Computed values

compound, symmetry, system, functional, remark, result
Mo₂Hg₂O₇, P2/c, "W(Mo) center, on 1 of 8 sublattice sites", HSE, doubtful: it includes the strain energy of another functional's geometry, substitutional energy -0.64 eV
Pd₂TiZrSi₄, Pm, "Ge(Si) center (site 4 of 4), x_Ge = 25%", GGA-PBEsol, -, N(E) within ~0.4 eV of EF 0.444 states/eV per atom